DFT results

compound  case  method  density of states within about 0.2 eV of the Fermi level [states/eV per atom]
Sc₄Pt₂CuZn  thin film exposing the (112̄0) face, approx. thickness: 9 Å, orientation: {110} (parent cubic basis), substitution: Au for outermost Cu  HSE06  0.567